Calculated properties

## amorphous 3:2:1 indium-gallium-zinc oxide, O atom (bonded to 1 In and 2 Ga at 1.88 to 2.17 Å), no defects, quench #1
HSE06 on r2SCAN geometries results
remark: such values missed their lab check; a learned potential made the glass
quadrupole coupling C_Q of ¹⁷O: 3.94 MHz

## low-density amorphous structure of InGaZnO₄ at 5.24 grams per cubic centimetre, O atom (bonded to 2 Ga and 1 Zn at 1.83 to 2.09 Å), no defects, quench #5
LAK on r2SCAN geometries results
remark: such values missed their lab check; a learned potential made the glass
quadrupole coupling C_Q of ¹⁷O: 4.24 MHz

## amorphous 10:1:1 indium-gallium-zinc oxide, O atom (bonded to 4 In; 3.55 Å from the defect) at interstitial H (charge +1; as a hydroxyl; nearest metals Zn at 2.4 Å, In at 2.6 Å, Ga at 2.6 Å, In at 2.7 Å and In at 2.8 Å)
r2SCAN meta-GGA results
remark: such values missed their lab check; a learned potential made the glass
quadrupole coupling C_Q of ¹⁷O: -2.85 MHz
field-gradient asymmetry η: 0.51

## amorphous 1:2:1 indium-gallium-zinc oxide, O atom (neighbours Ga at 1.93 Å (which has 4 O), In at 2.18 Å (5 O), In at 2.24 Å (6 O), In at 2.24 Å (5 O); 2.46 Å from the defect) at an O vacancy holding one H (charge +1; as H on metal; the missing O was bonded to 1 In, 2 Ga and 1 Zn; nearest metals Ga at 1.8 Å, In at 2.0 Å, Ga at 2.5 Å, Zn at 2.6 Å and Ga at 3.7 Å)
r2SCAN meta-GGA results
remark: such values missed their lab check; a learned potential made the glass; the sign means little, as η is near 1
quadrupole coupling C_Q of ¹⁷O: 1.72 MHz
field-gradient asymmetry η: 0.89

## amorphous In-Ga-Zn oxide (In:Ga:Zn = 3:1:1), O atom (bonded to 3 In; 2.62 Å from the defect) at interstitial H (charge -1; as H on metal; nearest metals In at 1.9 Å, In at 2.1 Å, In at 2.9 Å, In at 3.2 Å and In at 3.7 Å)
HSE06 on r2SCAN geometries results
remark: such values missed their lab check; a learned potential made the glass; usually not the lowest form at this charge; includes a lasting rearrangement of the glass; the sign means little, as η is near 1
quadrupole coupling C_Q of ¹⁷O: -4.51 MHz

## amorphous 4:2:3 indium-gallium-zinc oxide, O atom (bonded to 2 In and 1 Zn; 3.43 Å from the defect) at interstitial H (charge -1; as a hydroxyl; nearest metals In at 2.6 Å, In at 2.8 Å, Zn at 2.8 Å, In at 2.9 Å and Zn at 3.0 Å)
r2SCAN meta-GGA results
remark: such values missed their lab check; a learned potential made the glass; it may ionize in a larger cell; metals trap two of the electrons, and in HSE06 such forms are almost never as stable as charge +1
quadrupole coupling C_Q of ¹⁷O: 4.88 MHz
field-gradient asymmetry η: 0.61

## amorphous indium zinc oxide with an atomic In:Zn ratio of 5:1, O atom (bonded to 4 In and 1 Zn at 2.21 to 2.38 Å), no defects, quench #1
r2SCAN meta-GGA results
remark: such values missed their lab check; a learned potential made the glass
quadrupole coupling C_Q of ¹⁷O: 1.42 MHz
field-gradient asymmetry η: 0.65

## amorphous Ga2O3, O atom (bonded to 3 Ga; 3.83 Å from the defect) at an O vacancy holding two H (charge +2; as one H on metal and a hydroxyl; the missing O was bonded to 4 Ga; nearest metals Ga at 1.8 Å, Ga at 2.1 Å, Ga at 2.2 Å, Ga at 2.4 Å and Ga at 3.3 Å)
LAK on r2SCAN geometries results
remark: such values missed their lab check; a learned potential made the glass
quadrupole coupling C_Q of ¹⁷O: 5.33 MHz

## amorphous 1:1:4 indium-gallium-zinc oxide, O atom (bonded to 1 Ga and 3 Zn at 1.78 to 2.38 Å), no defects, quench #3
r2SCAN meta-GGA results
remark: such values missed their lab check; a learned potential made the glass
quadrupole coupling C_Q of ¹⁷O: -4.48 MHz
field-gradient asymmetry η: 0.64

## amorphous 2:1:2 indium-gallium-zinc oxide, O atom (bonded to 2 In and 1 Ga at 1.88 to 2.12 Å), no defects, quench #2
HSE06 on r2SCAN geometries results
remark: such values missed their lab check; a learned potential made the glass
quadrupole coupling C_Q of ¹⁷O: 5.47 MHz

## amorphous gallium zinc oxide with an atomic Ga:Zn ratio of 5:1, O atom (bonded to 1 Ga and 2 Zn; 3.15 Å from the defect) at an O vacancy holding two H (charge +2; as one H on metal and a hydroxyl; the missing O was bonded to 3 Ga; nearest metals Ga at 1.8 Å, Ga at 1.9 Å, Ga at 2.2 Å, Ga at 3.4 Å and Ga at 3.7 Å)
LAK on r2SCAN geometries results
remark: such values missed their lab check; a learned potential made the glass
quadrupole coupling C_Q of ¹⁷O: 4.43 MHz

## amorphous 4:1:1 indium-gallium-zinc oxide, O atom (bonded to 3 In and 1 Ga; 3.82 Å from the defect) at an O vacancy (charge +2; the missing O was bonded to 3 In and 1 Zn; nearest metals In at 2.4 Å, In at 2.4 Å, In at 2.5 Å, Zn at 2.5 Å and Zn at 3.2 Å)
LAK on r2SCAN geometries results
remark: such values missed their lab check; a learned potential made the glass
quadrupole coupling C_Q of ¹⁷O: 2.08 MHz

## amorphous 5:1:3 indium-gallium-zinc oxide, O atom (bonded to 1 In, 1 Ga and 2 Zn; 3.24 Å from the defect) at interstitial H (charge -1; as H on metal; nearest metals Zn at 1.7 Å, Zn at 1.8 Å, Zn at 1.9 Å, In at 3.3 Å and In at 3.3 Å)
LAK on r2SCAN geometries results
remark: such values missed their lab check; a learned potential made the glass; usually not the lowest form at this charge
quadrupole coupling C_Q of ¹⁷O: -4.20 MHz

## amorphous In-Ga-Zn oxide (In:Ga:Zn = 2:1:1), O atom (bonded to 3 In and 1 Zn; 2.64 Å from the defect) at interstitial H (charge -1; as H on metal; nearest metals In at 1.8 Å, Ga at 2.4 Å, In at 2.6 Å, In at 3.2 Å and Zn at 3.4 Å)
r2SCAN meta-GGA results
remark: such values missed their lab check; a learned potential made the glass; usually not the lowest form at this charge; includes a lasting rearrangement of the glass
quadrupole coupling C_Q of ¹⁷O: -2.25 MHz
field-gradient asymmetry η: 0.12

## amorphous indium gallium oxide with an atomic In:Ga ratio of 1:1, O atom (bonded to 3 In and 1 Ga; 3.60 Å from the defect) at an O vacancy holding two H (charge +2; as one H on metal and a hydroxyl; the missing O was bonded to 1 In and 2 Ga; nearest metals In at 2.0 Å, Ga at 2.2 Å, Ga at 2.2 Å, Ga at 3.2 Å and In at 3.3 Å)
LAK on r2SCAN geometries results
remark: such values missed their lab check; a learned potential made the glass; the structure isn't a minimum in HSE06
quadrupole coupling C_Q of ¹⁷O: 2.57 MHz

## amorphous indium zinc oxide with an atomic In:Zn ratio of 1:3, O atom (bonded to 1 In and 3 Zn at 1.97 to 2.16 Å) (the lower in coupling of 2 such), no defects, quench #3
r2SCAN with semicore states results
remark: such values missed their lab check; a learned potential made the glass
quadrupole coupling C_Q of ¹⁷O: -2.39 MHz